First-principles data

When the initial uptake of Hf(NO3)4 after the inhibitor aniline (100 Pa; a layer with a one-molecule gap in each cell wherever it stays) on bare W(110) versus amorphous SiO2 with 4.1 OH per nm² (precursor at 10 Pa) is calculated with transition-state theory on optB88-vdW//r²SCAN+rVV10 (no better than guessing on published processes) (remark: r2SCAN+rVV10 missed its lab check on sticking probabilities; first steps on ideal surfaces, not a film's selectivity; one patch of a glass that a learned potential made; the slab has a lower form; this approach missed its lab check on selectivity; uptake on W(110) may be too high), the log10 of the ratio of the uptake rate on W(110) to that on SiO2 at 250 °C is 2.4 and the log10 of the ratio of the uptake rate on W(110) to that on SiO2 at 350 °C is 3.0.